Within Stillinger-Weber (force field), CdHg2Se3 (space group Cmc21) is found to have a shear modulus (Hill average) of 22.48 GPa, a Young's modulus (Hill average) of 58.97 GPa, a highest zone-centre vibration of the computed cell of 240.3 cm⁻¹, an energy of mixing from CdSe and HgSe in the P63mc structure of 0.041 meV/atom, a Poisson's ratio (Hill average) of 0.312 and a longitudinal speed of sound in a polycrystal of 3.328 km/s.
YInSe2 (space group R3m) was studied in MACE-MPA-0 (machine-learned potential), where its shear modulus (Hill average) equals 16.17 GPa, its Young's modulus (Hill average) equals 41.04 GPa, its elastic constant C11 equals 60.94 GPa, its elastic constant C12 equals 17.56 GPa, its elastic constant C13 equals 14.91 GPa and its elastic constant C33 equals 51.09 GPa.
Within MACE-MPA-0 (machine-learned potential), SrPd2P4 (space group I4/mmm) is found to have a shear modulus (Hill average) of 19.50 GPa, a Young's modulus (Hill average) of 54.01 GPa, an elastic constant C11 of 131.5 GPa, an elastic constant C12 of 71.64 GPa, an elastic constant C13 of 60.42 GPa and an elastic constant C33 of 83.23 GPa.
Within hybrid DFT (HSE06), YMn3Ga4O12 (space group Im-3) (remark: not the ground state) is found to have a shear modulus (Hill average) of 110.7 GPa, a Young's modulus (Hill average) of 284.7 GPa, an elastic constant C11 of 355.9 GPa, an elastic constant C12 of 154.0 GPa, an elastic constant C44 of 117.8 GPa and a largest spin moment on one atom of 3.518 μB.
Mn3Fe6Co4Ni2 (space group P-1) was studied in PET-OMat-S (machine-learned potential), where its shear modulus (Hill average) equals 87.82 GPa, its Young's modulus (Hill average) equals 184.0 GPa, its highest zone-centre vibration of the computed cell equals 272.2 cm⁻¹, its energy of mixing from MnFe2Co2 and MnFe2Ni2 in the R-3m structure equals 0.954 meV/atom, its Poisson's ratio (Hill average) equals 0.048 and its longitudinal speed of sound in a polycrystal equals 4.595 km/s.
Y2ScGe2 (space group P4/mbm) was studied in SevenNet-0 (machine-learned potential), where its shear modulus (Hill average) equals 24.06 GPa, its Young's modulus (Hill average) equals 65.03 GPa, its elastic constant C11 equals 105.9 GPa, its elastic constant C12 equals 55.53 GPa, its elastic constant C13 equals 59.64 GPa and its elastic constant C33 equals 94.69 GPa.
Sr2CdO3 (space group Immm) was studied in DFT (PBEsol), where its shear modulus (Hill average) equals 44.85 GPa, its Young's modulus (Hill average) equals 117.7 GPa, its Poisson's ratio (Hill average) equals 0.312, its longitudinal speed of sound in a polycrystal equals 5.215 km/s and its transverse speed of sound in a polycrystal equals 2.725 km/s.
Ta3Pd (space group Pm-3n) was studied in MACE-MPA-0 (machine-learned potential), where its shear modulus (Hill average) equals 72.50 GPa, its Young's modulus (Hill average) equals 195.3 GPa, its elastic constant C11 equals 354.1 GPa, its elastic constant C12 equals 142.4 GPa, its elastic constant C44 equals 56.03 GPa and its highest zone-centre vibration of the computed cell equals 123.2 cm⁻¹.
Hf6CuZn5 (space group Immm) was studied in SevenNet-0 (machine-learned potential), where its shear modulus (Hill average) equals 10.67 GPa, its Young's modulus (Hill average) equals 31.10 GPa, its Poisson's ratio (Hill average) equals 0.457, its longitudinal speed of sound in a polycrystal equals 3.448 km/s, its transverse speed of sound in a polycrystal equals 0.969 km/s and its elastic Debye temperature equals 126.0 K.
Within DFT (PBEsol), ordered Cs0.5Na0.5MgBi (space group P4mm) is found to have a shear modulus (Hill average) of 7.92 GPa, a Young's modulus (Hill average) of 20.53 GPa, an elastic constant C11 of 46.71 GPa, an elastic constant C12 of 4.08 GPa, an elastic constant C13 of 9.65 GPa and an elastic constant C33 of 19.81 GPa.
Within PET-OMat-S (machine-learned potential), HfCoPt2 (space group I4/mmm) is found to have a shear modulus (Hill average) of 82.66 GPa, a Young's modulus (Hill average) of 218.2 GPa, an elastic constant C11 of 256.0 GPa, an elastic constant C12 of 180.4 GPa, an elastic constant C13 of 158.4 GPa and an elastic constant C33 of 313.3 GPa.
Within DFT (LDA), Cs3InBr4 (space group I4/mmm) is found to have a shear modulus (Hill average) of 9.05 GPa, a Young's modulus (Hill average) of 24.04 GPa, an elastic constant C11 of 54.80 GPa, an elastic constant C12 of 6.86 GPa, an elastic constant C13 of 7.65 GPa and an elastic constant C33 of 55.73 GPa.